First-principles data

| Compound | Case | Theory | Remark | Kinetic energy associated with the fragment's normal velocity at 12.67 fs [eV] | Kinetic energy associated with the fragment's normal velocity at 22.8 fs [eV] | Kinetic energy associated with the fragment's normal velocity at 35.78 fs [eV] | Kinetic energy associated with the fragment's normal velocity at 49.22 fs [eV] | Kinetic energy associated with the fragment's normal velocity at 64.9 fs [eV] | Kinetic energy associated with the fragment's normal velocity at 82.01 fs [eV] |
|---|---|---|---|---|---|---|---|---|---|
| monoclinic-phase HfO2 (-111), bare prior to replacing O with 2 F (0.8 per square nanometre) | recoil ejection of HfF from the surface, one trajectory at a recoil energy of 22.75 eV, collective outward-normal kick to HfF including bridging ligands, 6 Hf-O and 2 F-Hf surface bonds, Hf 1.59 Å below the highest atom, 1.31 nm² cell, 0 K, departing species defined as the kicked atoms and any ligands hanging on them, excluding any that split off | r2SCAN molecular dynamics | may be off, as the trajectory didn't conserve energy well | 20.84 | 18.30 | 14.93 | 12.00 | 9.76 | 7.30 |